## Ba8 Bi4 Ca1 N4 Sr3 [I4/mmm]
PBEsol results
energy of mixing from Ba2SrNBi and Ba2CaNBi in the P4/mmm structure: 0.428 meV/atom